[GGA-PBE] silicon carbide (P63mc), neutral interstitial Cu atom, biaxial ε∥ = +3.6% on (0001), 32 atoms/cell: largest shift of a host atom = 0.115 Å
[PBE+D3(BJ)] BiYSSe2 (R3m), 2D sheet, 3-layer: mean distance to the nearest neighbour = 2.784 Å, height between the outermost atoms = 25.43 Å, mean spacing of the layers = 9.418 Å
[LAK] ordered Sn0.125Si0.375Ge0.5 (P-43m) (remark: doubtful: it includes the strain energy of another functional's geometry): energy of mixing from SiGe and SnGe in the F-43m structure = 55.02 meV/atom
[HSE06@PBE] In2SeS (R3m), sheet, 2 layers: theoretical band gap = 1.85 eV
[r²SCAN] HfZrGeTiO8 (I-4) (remark: doubtful: it includes the strain energy of another functional's geometry): formation energy = -3.23 eV/atom
[revPBE+D3] ordered SnS1.5Se0.5 (Pmn21), 2D sheet, 1-layer-thick film (remark: doubtful): electron affinity = 5.01 eV
[RPBE] Au4Cr(110) (I4/m), slab thickness = 9.3 Å: work function = 4.52 eV
[LDA] K2NiF4-type RuBa2O4(001), slab thickness = 20.0 Å: density of states within about 0.2 eV of the Fermi level = 0.577 states/eV per atom
[RPBE] ordered In0.75Ga0.25P (P-43m): volume = 25.7 Å³/atom
[LDA] ordered Nb3Al0.5In0.5 (Pm-3): theoretical band gap = 0.00 eV
[SevenNet-0 (machine-learned potential)] Nb3S4 (P63/m): volume = 19.7 Å³/atom
[GGA-PBEsol] cadmium metagermanate ilmenite (R-3), Cd-site Sb, with 25% antimony (remark: doubtful: the moment doesn't fit the electron count, so bands are partly filled on this k-mesh): net spin moment of the cell = 0.504 μB, largest spin moment on one atom = 0.022 μB